PET-OMAD-S (machine-learned potential) predicts that Y2RhAuAl4 in Amm2, orthorhombic (remark: without LO-TO splitting) has a highest phonon wavenumber at q = 0 (without LO–TO splitting) of 367 1/cm.

r2SCAN predicts that WC-type ZrSe in P-6m2, hexagonal (remark: without LO-TO splitting) has a highest phonon wavenumber at q = 0 (without LO–TO splitting) of 235 1/cm.

HSE06 predicts that Sc2AlGa in Fm-3m (remark: without LO-TO splitting) has a highest phonon wavenumber at q = 0 (without LO–TO splitting) of 282 1/cm.

PBEsol predicts that ordered HgSe0.4Te0.6 in I-4m2, tetragonal (remark: without LO-TO splitting) has a highest phonon wavenumber at q = 0 (without LO–TO splitting) of 153 1/cm.